Relaxed structures from a DFT study of perovskite BaTiO3 with 1 Ga for Ti and 1 Ta for Ti in 8 formula units; lowest arrangement found, stress-free

They can include metastable forms, forms that only their symmetry keeps from distorting, and reference structures, such as a clean host or a free molecule. Many lattices were held, and may come from another functional. Learned potentials proposed many of the starting structures, and made any amorphous part.

A crystal, started in the perovskite structure (8 Ba, 1 Ga, 24 O, 1 Ta and 6 Ti atoms), loosely relaxed in PBEsol with the lattice free:
40
Lattice="7.9901 -0.0002 0.0031 -0.0002 8.002 0.0049 0.0031 0.0049 7.9831" pbc="T T T"
O 2.014 1.986 0.007
O 6.01 2.029 0.052
O 2.008 5.986 0.052
O 6.001 6.024 0.053
Ti 5.908 1.937 1.915
Ti 5.938 5.936 1.949
O 6.017 0.046 2.018
O 0.061 2.001 2.012
O 4.048 2.001 2.014
Ti 1.912 2.067 1.984
O 2.02 3.936 1.996
O 6.017 4.046 2.021
O 0.028 6.007 2.005
O 4.047 6.004 2.007
Ti 1.936 6.082 1.992
O 2.02 7.98 1.998
O 2.017 1.989 3.995
Ba 3.988 4.041 3.966
Ba 7.975 4.05 3.975
O 2.01 5.989 3.95
O 6.002 6.026 4.02
Ba 3.991 7.947 3.971
Ba 7.969 7.953 3.98
O 6.012 2.032 4.051
Ti 5.982 1.939 5.906
Ti 5.988 5.924 5.934
O 2.002 0.029 5.988
O 5.994 0.081 6.008
O 0.007 2.02 6.003
Ta 1.992 2.002 5.981
O 4.004 2.02 6.004
O 2.002 3.977 5.99
O 5.994 4.039 6.011
Ga 1.994 6.003 5.985
O 4.047 6.021 6
O 7.949 6.021 6.002
Ba 3.989 4.044 7.981
Ba 7.97 4.053 7.982
Ba 3.992 7.949 7.979
Ba 7.963 7.958 7.982

A crystal, started in the perovskite structure (Ba8GaTaTi6O24), relaxed in PBEsol with the lattice free:
{"group": "Cm", "cell": {"a": 11.283, "b": 11.276, "c": 8.032, "beta": 90.12}, "sites": [["Ba", "2a", 0.0011, 0, 0.5022], ["Ba", "2a", 0.0012, 0, 0.99], ["Ba", "2a", 0.0026, 0.5, 0.5023], ["Ba", "2a", 0.0029, 0.5, 0.9898], ["Ba", "4b", 0.2522, 0.2511, 0.5023], ["Ba", "4b", 0.2524, 0.2513, 0.9902], ["Ga", "2a", 0.251, 0, 0.7491], ["O", "2a", 0.2481, 0.5, 0.5066], ["O", "2a", 0.2482, 0.5, 0.007], ["O", "2a", 0.2503, 0, 0.0043], ["O", "2a", 0.2503, 0, 0.4964], ["O", "4b", 0.1209, 0.3726, 0.253], ["O", "4b", 0.122, 0.1274, 0.7514], ["O", "4b", 0.1238, 0.3742, 0.7521], ["O", "4b", 0.1239, 0.1245, 0.2514], ["O", "4b", 0.3715, 0.3769, 0.2531], ["O", "4b", 0.3723, 0.3773, 0.7522], ["O", "4b", 0.3742, 0.1259, 0.2514], ["O", "4b", 0.3776, 0.1282, 0.7512], ["O", "4b", 0.4994, 0.2511, 0.0091], ["O", "4b", 0.4994, 0.2511, 0.5041], ["Ta", "2a", 0.2512, 0, 0.2493], ["Ti", "2a", 0.2562, 0.5, 0.7391], ["Ti", "2a", 0.2605, 0.5, 0.2397], ["Ti", "4b", 0.004, 0.2529, 0.7372], ["Ti", "4b", 0.0061, 0.2543, 0.239]]}

A crystal, started in the perovskite structure (Ba8GaTaTi6O24), relaxed in r2SCAN+rVV10 with the lattice free:
{"group": "Cm", "cell": {"a": 11.314, "b": 11.307, "c": 8.062, "beta": 90.13}, "sites": [["Ba", "2a", 0.0013, 0, 0.5022], ["Ba", "2a", 0.0014, 0, 0.9903], ["Ba", "2a", 0.0022, 0.5, 0.5023], ["Ba", "2a", 0.0025, 0.5, 0.9901], ["Ba", "4b", 0.2521, 0.2508, 0.5023], ["Ba", "4b", 0.2523, 0.251, 0.9904], ["Ga", "2a", 0.251, 0, 0.7489], ["O", "2a", 0.2482, 0.5, 0.5073], ["O", "2a", 0.2483, 0.5, 0.0078], ["O", "2a", 0.2503, 0, 0.0047], ["O", "2a", 0.2503, 0, 0.4959], ["O", "4b", 0.1207, 0.3722, 0.2529], ["O", "4b", 0.1222, 0.1271, 0.7512], ["O", "4b", 0.1234, 0.3739, 0.7519], ["O", "4b", 0.1242, 0.1244, 0.2512], ["O", "4b", 0.3715, 0.3771, 0.253], ["O", "4b", 0.372, 0.3776, 0.752], ["O", "4b", 0.3741, 0.1256, 0.2512], ["O", "4b", 0.3773, 0.128, 0.751], ["O", "4b", 0.4995, 0.2511, 0.5049], ["O", "4b", 0.4995, 0.2511, 0.01], ["Ta", "2a", 0.2512, 0, 0.2492], ["Ti", "2a", 0.2567, 0.5, 0.7385], ["Ti", "2a", 0.2607, 0.5, 0.2392], ["Ti", "4b", 0.0043, 0.2531, 0.7367], ["Ti", "4b", 0.0062, 0.2544, 0.2385]]}

A crystal, started in the perovskite structure (Ba8GaTaTi6O24), relaxed in LDA with the lattice free:
{"group": "Cm", "cell": {"a": 11.186, "b": 11.183, "c": 7.93, "beta": 90.06}, "sites": [["Ba", "2a", 0.0004, 0, 0.503], ["Ba", "2a", 0.0006, 0, 0.9911], ["Ba", "2a", 0.0026, 0.5, 0.5031], ["Ba", "2a", 0.0029, 0.5, 0.991], ["Ba", "4b", 0.2518, 0.2513, 0.503], ["Ba", "4b", 0.252, 0.2514, 0.9912], ["Ga", "2a", 0.2509, 0, 0.7494], ["O", "2a", 0.2485, 0.5, 0.5043], ["O", "2a", 0.2486, 0.5, 0.0046], ["O", "2a", 0.2504, 0, 0.4976], ["O", "2a", 0.2504, 0, 0.0026], ["O", "4b", 0.1218, 0.3731, 0.2521], ["O", "4b", 0.1224, 0.1275, 0.7509], ["O", "4b", 0.1239, 0.1247, 0.2509], ["O", "4b", 0.1248, 0.3748, 0.7515], ["O", "4b", 0.3722, 0.3764, 0.2522], ["O", "4b", 0.3732, 0.3768, 0.7515], ["O", "4b", 0.3747, 0.1261, 0.2509], ["O", "4b", 0.3779, 0.128, 0.7508], ["O", "4b", 0.4996, 0.251, 0.0067], ["O", "4b", 0.4996, 0.251, 0.5019], ["Ta", "2a", 0.251, 0, 0.2494], ["Ti", "2a", 0.2541, 0.5, 0.7419], ["Ti", "2a", 0.259, 0.5, 0.2422], ["Ti", "4b", 0.0028, 0.2518, 0.7402], ["Ti", "4b", 0.0052, 0.2538, 0.2415]]}
